With r2SCAN+rVV10, we obtain for Ba5AuI5 in C2/m (remark: may be too low, without LO-TO splitting) a frequency of the highest phonon mode of 107 1/cm.
Calculations on Ba3UN4 in Fmm2 with r2SCAN meta-GGA yield a frequency of the highest phonon mode of 665 1/cm and a highest Γ-point LO phonon wavenumber of 657 1/cm.